Calculated properties

[r2SCAN] monoclinic HfO2 (P21/c), F on O's site next to interstitial N, charge 0, on the O site with 3 Hf at 2.04 to 2.14 Å (remark: such values missed their lab check, which had only other elements): initial-state chemical shift of the hafnium 4f binding energy for one atom 1.6 Å from the centre of the defect, referenced to the perfect lattice = -0.04 eV, initial-state ΔBE(Hf 4f) w.r.t. perfect crystal (one atom at r = 2.7 Å from defect center, 3rd highest value of 3 site types at this r) = -0.43 eV, initial-state Hf 4f core-level shift (ΔBE) from pristine bulk for one atom in the shell 2.7 Å from the defect center, ranked 2nd of the shell's 3 site classes by decreasing value = -0.16 eV, initial-state Hf 4f BE shift vs. pristine bulk (one atom at 2.7 Å from the defect center, highest-valued of 3 distinct environments there) = 0.47 eV, initial-state chemical shift of the hafnium 4f binding energy for one atom 3.6 Å from the centre of the defect, referenced to the perfect lattice = 0.21 eV